Calculated properties

* wurtzite GaN in P63mc, F on N's site next to In on Ga's site, charge +2, Cs symmetry: RPBE at r2SCAN's lattice mean bond length d_F–Ga from the defect F to its 3 nearest Ga atoms (72-atom host supercell, 1×1×1 k-mesh) 2.188 angstrom